First-principles data

| Compound | Space group | Method | Result |
|---|---|---|---|
| Li2TeS | Cm | r²SCAN | maximum phonon frequency at Γ (simulation cell) 395.9 1/cm |
| CsRbS | F4̄3m, No. 216 | PBEsol | incompressibility 17 GPa |
| Ta2Pd | I4/mmm | BEEF-vdW | formation energy from the elements -0.19 eV atom⁻¹ |
| BaTa₂S₆ | P3̄1m, No. 162 | PBEsol | lowest zone-centre optic mode frequency (negative when imaginary) -54.87 1/cm; orientationally averaged electronic relative permittivity ε_r,∞ 8.911; mean long-wavelength refractive index 2.985 |